Calculated properties

compound	case	functional	remark	initial-state In 1s core-level shift (CLS) from the mean In binding energy in the defect-free film [eV]	initial-state chemical shift of the In 1s XPS binding energy from the same atom's defect-free value [eV]
a-InGaZnO4 (low density, 5.24 g/cc)	In atom (bonded to 6 O; 3.86 Å from the defect) at an O vacancy (charge 0; the missing O was bonded to 1 In, 2 Ga and 1 Zn; nearest metals Zn at 1.7 Å, Ga at 1.8 Å, Ga at 1.9 Å, In at 2.5 Å and Zn at 3.7 Å)	r2SCAN	not checked against measurements; a learned potential made the glass; with the core hole its sign may differ	-0.21	-0.26